We ran r²SCAN on an O vacancy in the interfacial region of orthorhombic Hf0.5Zr0.5O2(100) on amorphous Al2O3 (site 2.1 Å inside orthorhombic Hf0.5Zr0.5O2, counted from interface 2, coordinated to 1 Hf and 2 Zr) (remark: one site in one model; shallow levels aren't counted) and found that its q_stable at EF = E_VBM of orthorhombic Hf0.5Zr0.5O2 is 2 e and its q_stable at EF = E_CBM of orthorhombic Hf0.5Zr0.5O2 is -2 e.